DFT results

According to DFT-r2SCAN, the κ-Hf9Mo4Si(0001) surface (terminated by 3 Hf over Hf3Mo3Si and, on the other side, terminated by Mo over 3 Hf) has a mean surface energy of 2.55 J/m² and a mean tensile surface stress averaged over directions of 1.9 N/m.